In experiments on the interface of GaAs with ZnSnP2, the valence band offset is 0.13 eV (in size, staggered gaps) and the conduction band offset is 0.03 eV (in size, staggered gaps). With r2SCAN+rVV10 with HSE06 band edges, we obtain for ZnSnP2(110) grown on GaAs(110) a valence-band edge of ZnSnP2 above that of GaAs of -0.376 eV and a conduction-band edge of ZnSnP2 above that of GaAs of 0.0349 eV.
With r2SCAN+rVV10, we obtain for the SrSb2O6(11-20)/ThO2(111) interface a work of separation of 1.41 J/m², a shortest interfacial contact distance of 1.94 Å and an interface dipole (ID) of 1.44 eV.
Calculations on the Mo2N(101)/InF3(01-12) interface with r2SCAN+rVV10 (remark: this method failed a lab check: work of separation) yield a work of separation of 2.01 J/m².
With r2SCAN+rVV10 with HSE06 band edges, we obtain for BeO(11-20) contacted by Fe(100) (remark: this method failed a lab check: a barrier's change between two metals on one substrate) a ΦBn of 4.52 eV and a ΦBp of 5.07 eV.
With r2SCAN+rVV10, we obtain for the CaS(100)/LaScO3(001) interface a work of separation of 0.868 J/m², a shortest interfacial contact distance of 2.29 Å and an interface dipole (ID) of -0.00281 eV.
With r2SCAN+rVV10 with HSE06 band edges, we obtain for RbF(100) grown on ScF3(110), lattice match 2 a valence-band edge of RbF above that of ScF3 of 1.36 eV and a conduction-band edge of RbF above that of ScF3 of 0.306 eV.
Calculations on NaSbO3/PbTi0.75Ge0.25O3 on NdGaO3(001) with a dielectric-dependent hybrid+SOC yield a valence-band edge of NaSbO3 above that of PbTi0.75Ge0.25O3 of -2.06 eV, a calculated bandgap of NaSbO3 of 3.60 eV and a calculated bandgap of PbTi0.75Ge0.25O3 of 2.47 eV.
With r2SCAN+rVV10, we obtain for Fm-3m LiCl(100) on R-3m RbLuSe2(0001) a work of separation of 0.144 J/m², a shortest interfacial contact distance of 3.37 Å and an interface dipole (ID) of 0.169 eV.
With r2SCAN+rVV10, we obtain for Fm-3m Ir(100) on P4/mmm FePd(001), fit 2 a work of separation of 6.76 J/m², a shortest interfacial contact distance of 2.65 Å and a Φ(Ir) − Φ(FePd) of 1.26 eV.
Calculations on yttrium zirconium copper oxide (Y2Zr2Cu2O) in I4/mmm with r²SCAN yield a modulus of rigidity (G) of 50 GPa and a modulus of elasticity of 130 GPa.
Calculations on the In(101)/BaF2(111) interface with r2SCAN+rVV10 yield a shortest interfacial contact distance of 2.68 Å and an interface dipole (ID) of 0.870 eV.
With HSE06+SOC, we obtain for the ZnSe/Mg0.8125Cd0.1875S heterojunction on a (001) Mg0.8125Cd0.1875S substrate a conduction-band edge of Mg0.8125Cd0.1875S above that of ZnSe of 0.237 eV, a valence-band edge of ZnSe above that of Mg0.8125Cd0.1875S of 1.39 eV, a calculated bandgap of ZnSe of 2.27 eV and a calculated bandgap of Mg0.8125Cd0.1875S of 3.90 eV.
With r²SCAN, we obtain for the Mn-Ni-Al compound Mn3Ni4Al in Im-3m an E_form of -0.37 eV per atom.
With HSE, we obtain for LaBN2 in R-3c a calculated minimum direct energy gap of 3.09 eV and a calculated Eg^SOC of 3.06 eV.
Calculations on GaS(0001) contacted by Pt(111), lattice match 2 with r2SCAN+rVV10 with HSE06 band edges (remark: this method failed a lab check: a barrier's change between two metals on one substrate) yield a ΦBn of 0.819 eV and a ΦBp of 1.46 eV.
Calculations on the cubic HfO2(110)/cubic ZrO2(110) interface, lattice match 2 with r2SCAN+rVV10 yield a work of separation of 3.77 J/m², a shortest interfacial contact distance of 2.07 Å and an interface dipole (ID) of 0.229 eV.